Calculated properties

Pb6HgS6Se (space group R3m) / DFT (LDA) / conduction-band effective mass 0.16 m_e
CdZn4SSe4 (space group I-4m2) / r2SCAN+D3(BJ) / conduction-band effective mass 0.13 m_e
Li2LaLuTe4 (space group P2/m) / AM05 (remark: doubtful) / conduction-band effective mass 0.35 m_e
Cs2SiGeH6 (space group Pm) / SCAN+rVV10 / conduction-band effective mass 0.71 m_e